{"compound": "quartz (SiO₂)", "space_group": "No. 154", "system": "Ge_Si–Oᵢ, in the q = -2 charge state", "method": "DFT-r2SCAN", "remark": "such values missed their lab check", "O 1s XPS binding energy shift from the pristine host (initial-state approximation, one atom 0.6 Å away from the defect center) [eV]": -3.79, "O 1s XPS binding energy shift from the pristine host (initial-state approximation, one atom 1.8 Å away from the defect center) [eV]": -3.21, "O 1s XPS binding energy shift from the pristine host (initial-state approximation, one atom 2.3 Å away from the defect center) [eV]": -3.56, "O 1s XPS binding energy shift from the pristine host (initial-state approximation, one atom 2.5 Å away from the defect center) [eV]": -2.55, "O 1s XPS binding energy shift from the pristine host (initial-state approximation, one atom 2.6 Å away from the defect center) [eV]": -2.51, "initial-state O 1s core-level binding-energy shift relative to the perfect crystal (single atom 3.0 Å from the defect center, lower value of the 2 inequivalent sites at that distance) [eV]": -2.49}
{"compound": "PdBe5", "space_group": "F-43m", "system": "r2SCAN structure", "method": "r²SCAN with spin–orbit coupling", "ballistic conductance per unit area across the (001) plane [×10¹⁵ S/m²]": 0.311, "ballistic conductance per unit area across the (110) plane [×10¹⁵ S/m²]": 0.301, "ballistic conductance per unit area across the (111) plane [×10¹⁵ S/m²]": 0.300}
{"compound": "cubic RuAl", "space_group": "No. 221", "system": "W diffusing by the vacancy mechanism, substitutional on the Al site, paired with V_Al", "method": "DFT-r2SCAN", "QTAIM (Bader) net atomic charge of W at the saddle point [e]": 0.89, "magnetic moment of W at the transition state [Bohr magnetons]": 0.0, "relaxation volume ΔV_rel at the transition state [Å3]": 3.8, "minimum W-Ru distance at the transition state [angstrom]": 2.34}
{"compound": "orthorhombic TiSi₂", "space_group": "No. 70", "system": "Rh diffusing by the vacancy mechanism, on the Ti sublattice, in a pair with one Ti vacancy, cell setting with a < b < c", "method": "RPBE on r²SCAN geometries", "remark": "not checked against measurements; an upper bound; activation energies built on it missed their lab check", "migration energy along [1-10] [eV]": 3.79, "upper estimate of the hopping barrier for two-dimensional migration within the (001) plane [eV]": 3.99, "upper bound on the migration barrier for three-dimensional diffusion [eV]": 4.02, "energy of the highest solute–vacancy exchange transition state above the lowest-energy solute–vacancy pair [eV]": 3.50}
{"compound": "near-interface H interstitial in the m-HfO₂(001)/a-SiO₂ stack", "system": "amorphous SiO₂ layer, 0.9 Å away from interface 1, bonded to 1 oxygen when the charge is +1 and to 1 silicon when it is -1", "method": "HISS", "remark": "one site in one model; one charge is only metastable; the H stays a proton, with its electrons on the stack's own atoms; the same calculation in HSE06 missed its lab check", "(+1/0) charge transition level above the VBM of monoclinic HfO₂ [eV]": 6.70}
{"compound": "gas-phase dissociative ionization e⁻ + Mo(EtCp)(CO)2(NO) → Mo(CO)2(NO) + EtCp⁺ + 2 e⁻", "method": "PBE0-D3(BJ)//ωB97X-D3(BJ)", "remark": "not checked against measurements; the double hybrid and the other functionals disagree; a ground state's spin is unsure", "thermodynamic energy threshold E_thr at 0 K [eV]": 12.75}
{"compound": "gas-phase ion-pair formation e⁻ + HfCp2H2 → HfCp2H⁺ + H⁻ + e⁻", "method": "ωB97M-V//ωB97X-D3(BJ)", "remark": "not checked against measurements", "thermodynamic energy threshold E_thr at 0 K [eV]": 8.05}
{"compound": "β-Ga₂O₃", "system": "Li_Ga defect, at the Ga site with 4 O neighbors (average distance 1.84 Å), spin moment 2 μB in the 0 charge state and 1 μB in the -1 charge state", "method": "DFT-r2SCAN", "remark": "from an extrapolated curve; such values missed their lab check", "relaxation energy in charge state 0, from the equilibrium geometry of charge state -1 [eV]": 0.61, "HR factor, q = 0, starting at the q = -1 geometry": 16}